Computed values

[PBEsol on HSE06 geometries] beta-silicon nitride, magnesium-phosphorus pair (Mg_Si–P_Si), charge 0, spin 1/2, about C1 symmetry, nucleus: N with 3 Si at 1.74 to 1.77 Å, 2.81 Å from the atom with the most spin: isotropic ¹⁴N hyperfine coupling a = 4.96 MHz, axial ¹⁴N hyperfine coupling b (A∥ = a + 2b) = 6.41 MHz, quadrupole coupling eQVzz/h of ¹⁴N = -1.12 MHz, net spin on the atom (in its Voronoi cell) = 0.122 electrons
[r²SCAN+rVV10] a shorted capacitor of wurtzite GaN (0001) between VO2-ended SrVO3(001) electrodes, 8 cation planes thick, cubic perovskite SrVO3 strained to fit the film, abrupt single-domain model, planes counted from the interface that the polarization points away from (remark: not checked against measurements; an electrode reconstructed): out-of-plane polar cation-anion offset in cation plane 1 = 0.61 Å, out-of-plane polar cation-anion offset in cation plane 2 = 0.61 Å, out-of-plane polar cation-anion offset in cation plane 3 = 0.61 Å, out-of-plane polar cation-anion offset in cation plane 4 = 0.61 Å, out-of-plane polar cation-anion offset in cation plane 5 = 0.61 Å, out-of-plane polar cation-anion offset in cation plane 6 = 0.61 Å
[LC-ωPBE-D3(BJ)/SMD//B3LYP-D4] breaking of the Hf-O bond by HCl(aq) in hafnium silicate modeled as the cluster Hf(OSiH₃)₂(OH)-OSiH₃, 3 further explicit waters, etchant at 1 mol/L, its parts already together, a path on which the metal first binds the new group (remark: this method missed its lab check; the metal has fewer neighbors than in many solids, so may react far more easily than its film; the metal may hold too few waters; ωB97M-V's barriers on metals are below measured ones; forms with a further bridge, which can be much lower, were left out): Gibbs energy barrier at 25 °C (largest rise from the reactants or any minimum reached first) = 66.4 kJ/mol, log10 of the Eyring rate per bond in s⁻¹ (25 °C, 1 mol/L of preassociated etchant) = 1.2
[r²SCAN-D4 on a saddle from the learned potential OrbMol-v2] gas-phase ligand exchange Ni(CH2CHCH2)Cp + Al(N(CH3)2)3 → Ni(N(CH3)2)Cp + Al(CH2CHCH2)(N(CH3)2)2 (remark: not checked against measurements; DFT didn't confirm this saddle): transition-state electronic energy relative to the separated reactants (singlet path, step 1 of 2) = 9.5 kJ/mol
[r²SCAN+rVV10//rev-vdW-DF2] reaction Al(N(CH₃)₂)(Cp)* → Al(Cp)* + N(CH₃)₂* on Al-terminated Ni₂Al₃(101̄1) (remark: the same calculation in rev-vdW-DF2 missed its lab check): activation barrier from the adsorbed reactant = 0.90 eV
[r²SCAN+rVV10 with HSE06 band edges] stibnite antimony trisulfide (Pnma), interstitial tungsten (Wᵢ), in the growth that favours it most, with chemical potentials relative to the elements of -1.68 eV for W (remark: a lower state may be missing; not checked against measurements): formation energy with Fermi level at valence band top (charge +5) = -1.27 eV, formation energy with Fermi level at valence band top (charge +4) = -0.40 eV, formation energy with Fermi level at valence band top (charge +3) = 0.48 eV, formation energy with Fermi level at valence band top (charge +1) = 2.69 eV, formation energy with Fermi level at valence band top (charge 0) = 3.77 eV, formation energy with Fermi level at valence band top (charge -1) = 5.21 eV
[r²SCAN+rVV10] a shorted capacitor of tetragonal (P4mm) PbZr0.5Ti0.5O3 (001) between V(001) electrodes, 16 cation planes thick, ending in (Zr,Ti)O2 below and PbO above, ordered alloy, bcc V strained to fit the film, single domain, polarized toward the top interface, at the interface that the polarization points away from (remark: not checked against measurements; the electrode is strained by up to 5.3%): distance from the film's outermost cations to the electrode's first plane = 2.36 Å, buckling of the electrode's first plane = 0.02 Å, Bader charge of the nearer half of the electrode = 4.33 e/nm², mean Bader charge of the film's outermost O = -1.29 e, greatest height of the film's O beyond its outermost cations = 0.46 Å
[r²SCAN] indium zinc oxide (amorphous, 1 In per 3 Zn), 15 O atoms (those within 4 Å of the defect) at an O vacancy with one H 3.0 Å away (charge -1; as H on metal; the missing O was bonded to 1 In and 3 Zn; the metals nearest to the vacant site are Zn at 1.4 Å, Zn at 1.5 Å, In at 2.1 Å, Zn at 2.5 Å and Zn at 3.2 Å) (remark: not checked against measurements; a learned potential made the glass; it may ionize in a larger cell; metals trap two of the electrons, and in HSE06 such forms are almost never as stable as charge +1; without the cell's charged background, about 0.2 eV higher per unit of positive charge): mean initial-state O 1s binding-energy shift (relative to the same atoms without the defect) = -0.17 eV
[rev-vdW-DF2] Pt(cod)* + O* → Pt(cyclo[CH₂CH₂CHCHCH₂CHCHCH])* + OH* on Pt(111), cod: 1,5-cyclooctadiene (remark: this method missed its lab check): activation barrier from the separately adsorbed reactants = 1.30 eV
[HSE06//r²SCAN+rVV10] pristine rutile GeO₂(110) after adsorption of 5.6 HCl/nm², reaction HCl(g) → HCl(surface, split or whole), 1.07 nm² cell (remark: not checked against measurements; sensitive to the slab's thickness): mean reaction energy (from zero up to this coverage) = -0.91 eV, mean reaction energy (from 3.7 per nm² up to this coverage) = -0.18 eV
[r²SCAN+rVV10] a shorted capacitor of polar (Pca21) Hf0.5Zr0.5O2 (111) between Pt(111) electrodes, 6 cation planes thick, ordered alloy, fcc Pt strained to fit the film, abrupt single-domain model, polarization counted from cubic fluorite, polarized from bottom to top, with one O vacancy just under cation plane 2 from the bottom (by its place in the cubic fluorite), on a site that is fourfold in the bulk, one per 45 Å², neutral cell, planes counted from the interface that the polarization points away from (remark: not checked against measurements; an electrode reconstructed): out-of-plane polar cation-anion offset in cation plane 1 = -0.26 Å, out-of-plane polar cation-anion offset in cation plane 2 = 0.02 Å, out-of-plane polar cation-anion offset in cation plane 3 = 0.10 Å, out-of-plane polar cation-anion offset in cation plane 4 = 0.14 Å, out-of-plane polar cation-anion offset in cation plane 5 = 0.15 Å, out-of-plane polar cation-anion offset in cation plane 6 = 0.21 Å
[r²SCAN] amorphous In-Ga-Zn oxide (In:Ga:Zn = 3:1:1), Zn atom (bonded to 3 O; 3.36 Å from the defect) at an O vacancy holding one H (charge -1; as H on metal; the missing O was bonded to 2 In and 2 Zn; nearest metals Zn at 1.7 Å, In at 2.2 Å, Zn at 2.3 Å, In at 2.6 Å and Zn at 3.7 Å) (remark: not checked against measurements; a learned potential made the glass; it may ionize in a larger cell; metals trap two of the electrons, and in HSE06 such forms are almost never as stable as charge +1; without the cell's charged background, about 0.2 eV higher per unit of positive charge; with the core hole its sign may differ): initial-state Zn 1s binding-energy shift (relative to its element's mean in the defect-free film) = 0.32 eV, initial-state Zn 1s binding-energy shift (relative to the same atom without the defect) = -0.50 eV
[r²SCAN molecular dynamics] clean Si(100)-p(2×2) (buckled dimers) + 10.2 Cl/nm², one impact of a neutral 50 eV Ar atom, incident along the normal, aimed at a point 0.1 Å from the highest atom, which is Cl, on a line that passes 0.10 Å from Cl 1.0 Å above the top and 1.68 Å from Si at the top, slab at 0 K (remark: not checked against measurements; not converged with the k-mesh; a longer run might end differently; one trajectory, not a mean): number of the slab's bonds left broken (between the atoms that remain, after relaxing) = 17, number of new bonds in the slab (between the atoms that remain, after relaxing) = 18
[r²SCAN] P21/c monoclinic phase of Hf₀.₅Zr₀.₅O₂ with Ge dopants on 6.25% of cation sites and Ce co-dopants on 6.25%, stress-free, one quasi-random Hf14Zr14Ge2Ce2O64 cell: mean static permittivity (at fixed strain) = 20.1, lowest principal static permittivity (at fixed strain) = 17.2, middle principal static permittivity (at fixed strain) = 20.3, highest principal static permittivity (at fixed strain) = 23.0
[r²SCAN] gallium arsenide, gallium-lithium pair (Ga_As–Liᵢ), charge 0, Cs but nearly C3v symmetry, local vibrational mode: the 2nd highest of 4 (remark: a nearby empty level may soften the modes too much): isotope shift of the harmonic wavenumber (⁶Li in place of ⁷Li at the defect's Li) = 25.3 cm-1
[HSE] zircon-type hafnium silicate, fluorine-vacancy pair (F_O–V_O), charge -2, spin 1/2, about Cs symmetry, nucleus: Si with 4 O at 1.64 to 1.70 Å, 2.74 Å from the atom with the most spin (remark: the isotropic part lacks core polarization): principal ²⁹Si hyperfine value (smallest in size) = 6.09 MHz, principal ²⁹Si hyperfine value (middle in size) = 6.66 MHz, principal ²⁹Si hyperfine value (largest in size) = 8.62 MHz
[GGA-PBEsol] Sn diffusion along the coincidence interface between Cu (111) and the (0001) face of β-Si₃N₄, matched at 9:1 surface cells, rotated by 0°, Si3N4 strained by -0.3% and -0.3% (remark: the same calculation in r2SCAN missed its lab check; an idealized interface): energy of the substitutional Sn above the most stable state of Sn there = 0.00 eV, energy of the pair of substitutional Sn and a vacancy on Cu sites above the most stable state of Sn there = 0.32 eV, energy of the Sn interstitial or interstitialcy above the most stable state of Sn there = 0.66 eV
[DD-RSH-CAM] ferroelectric lithium niobate, cadmium dopant on a niobium site (Cd_Nb): distance from the Cd atom to its nearest neighbour, O (charge +3) = 2.12 Å, displacement of the Cd atom from the lattice site (charge +3) = 0.46 Å, distance from the Cd atom to its nearest neighbour, O (charge +1) = 2.13 Å, displacement of the Cd atom from the lattice site (charge +1) = 0.30 Å, distance from the Cd atom to its nearest neighbour, O (charge -2) = 2.15 Å, displacement of the Cd atom from the lattice site (charge -2) = 0.10 Å
[HSE06 on r²SCAN geometries] indium gallium oxide (amorphous, 1 In per 1 Ga), Ga atom (with a share of the trapped electrons; neighbours O at 1.88, 1.95 and 1.99 Å; nearest metal Ga at 2.55 Å; 1.69 Å from the defect) at an O vacancy (charge 0; the missing O was bonded to 1 In and 2 Ga; nearest metals Ga at 1.5 Å, Ga at 1.7 Å, In at 2.3 Å, In at 3.5 Å and In at 3.6 Å) (remark: such values missed their lab check; a learned potential made the glass): quadrupole coupling C_Q of ⁷¹Ga = -20.2 MHz, field-gradient asymmetry η = 0.23
[ωB97X-D3(BJ)] gaseous TeMe(NEt2)⁺, doublet, cation of: (diethylamido)(methyl)tellurium (remark: the ion is at best metastable): Te-C distance (center to ligand) = 2.099 Å, Te-N distance = 1.955 Å, C-Te-N angle = 98 degrees
[PBEsol on rescaled r²SCAN geometries] platinum dialuminide (Fm3̄m), freestanding 0.49 nm (100) film, 3 atomic layers, both faces Al-terminated, 300 K, current along [011] (remark: not checked against measurements): ballistic conductance per width = 4.77 G₀/nm, ballistic conductance per cross-sectional area = 0.752 ×10¹⁵ S/m², ratio to the bulk's ballistic conductance per area = 0.845, ratio to the bulk's conductivity (at the same constant relaxation time) = 0.777
[PBEsol ΔSCF on r²SCAN+rVV10 geometries] clean (101)-oriented anatase-type TiO₂ surface, F atom (bonded to B, and to Ti of the surface) of intact adsorbed BF3, coverage 0.86 per nm² (remark: not checked against measurements): core-level F 1s binding-energy shift (relative to F bonded to B in gaseous BF3) = -3.84 eV
[r²SCAN with HSE06 band edges] ordered In₀.₅Al₀.₅P (P4̄m2), titanium dopant on an aluminum site (Ti_Al) (remark: this method missed its lab check): highest stable charge = 1 e, lowest stable charge = -1 e
[HISS] V_Ge near the interface of HfO₂/SiO₂ on Si₀.₇₅Ge₀.₂₅(001) strained to Si, 7.3 Å into the Si0.75Ge0.25 from interface 4, the lower (001) face of Si0.75Ge0.25 against SiO2, at a site bonded to 1 Ge + 3 Si (remark: one site in one model; one charge is only metastable; a nearby site is lower; a lower state of another sort isn't counted; not converged with the cell's size; the same calculation in HSE06 missed its lab check): transition level above valence band of Si0.75Ge0.25 (+2/+1) = -0.27 eV
[rev-vdW-DF2//r²SCAN+rVV10] pristine p(2×2)-reconstructed Si₀.₅Ge₀.₅(100) slab with tilted dimers after H adsorption at 4.9 per nm², removal of one surface atom as SiH(g), 1.23 nm² cell (remark: not checked against measurements; an upper bound; one random arrangement of the alloy): removal energy (at the easiest site found, with any ligands taken from the surface) = 5.70 eV
[PW6B95-D3(BJ)//ωB97X-D3(BJ)] gas-phase formation of AlH₂Cl and SiH₃Cl from AlHCl₂ and SiH₄ via ligand exchange (remark: not checked against measurements): reaction enthalpy at 298 K = 70.8 kJ/mol
[PBEsol ΔSCF on r²SCAN+rVV10 geometries] fluorinated wurtzite ZnO(101̄0) with 11.9 F per nm², surface Zn atom (bonded to 2 F and O, and to C of the adsorbate; 1.2 Å below the adsorbate-free surface's top heavy atom) beside reacted AlMe2Cl (split into C2H6Al (on F, O and Zn) and Cl (on Zn)), coverage 0.75 per nm² (remark: its lab check passed, but had no case like this; the surface is metastable, as it has a lower form; other products may be lower): core-level Zn 2p3/2 binding-energy shift (relative to the substrate's own line) = 0.33 eV
[ωB97M-V/SMD//B3LYP-D4] second transition state in the aqueous cleavage of the Si-H bond of SiH2(SiH3)-H (a cluster model of silicon) by NH2O⁻, 3 further explicit waters, etchant at 1 mol/L, associative path; at this point: Si-H breaks and H transfer: Si-H Wiberg bond order (bond to the leaving group) = 0.18, intrinsic atomic orbital charge on the central Si = 0.76 e, intrinsic atomic orbital charge on the leaving H = -0.27 e
[harmonic transition-state theory on rev-vdW-DF2] the reaction MoOCl4* → MoCl4* + O* on Si-terminated Mo3Si(110) precovered with 8.9 Si per nm², 1.35 nm² cell (remark: this method missed its lab check on clean surfaces' barriers; an adsorbed state may be short-lived; it may split as it lands; the surface itself rearranges; only an estimate, as no saddle converged; may be too fast, as any rise to the separated fragments isn't counted): log10 of the forward rate constant in s⁻¹ (200 °C) = -0.7, log10 of the forward rate constant in s⁻¹ (300 °C) = 1.8, log10 of the forward rate constant in s⁻¹ (400 °C) = 3.5
[one-shot HSE06 on r²SCAN+rVV10 orbitals and geometries] a free-standing (001) film of 6 cation layers cut from polar orthorhombic (Pca21) ZrO2, polar axis c, 1×2 cell, with 2 × (OH⁻ added on the positive face and H⁺ added on the negative face), doped with 2 Sc for Zr and 1 O vacancy per 53 Å² cell, dopants in the outermost cation layer at the polarization's positive face (remark: the same calculation in r2SCAN+rVV10 missed its lab check; includes a lasting rearrangement of the host; the doped film is only metastable with the dopants in the middle; includes a lasting rearrangement of the host with the dopants in the middle; includes a rearrangement of a face with the dopants in the middle): segregation energy from the film's middle (negative if favorable) = -0.100 eV per Sc
[DD-PBE0 on HSE06 geometries] 3C-silicon carbide, copper dopant on a silicon site (Cu_Si), 3C polytype, charge -2, spin 1/2, about C1 symmetry, nucleus: C with 3 Si at 1.80 to 1.82 Å and 1 Cu at 2.04 Å, 2.04 Å from the atom with the most spin: isotropic ¹³C hyperfine coupling a = 9.54 MHz, axial ¹³C hyperfine coupling b (A∥ = a + 2b) = 6.07 MHz, net spin on the atom (in its Voronoi cell) = 0.059 electrons
[RPBE ΔSCF on r²SCAN+rVV10 geometries] bare (111)-oriented copper surface, I atom (bonded to 3 Cu of the surface; one of 3 alike) of reacted GaI3 (split into GaI (on Cu) and 2 × I (on Cu)), coverage 1.14 per nm² (remark: its lab check passed, but had no case like this; other products may be lower): core-level I 3d5/2 binding energy (from the Fermi level, calibrated to one measured line) = 619.45 eV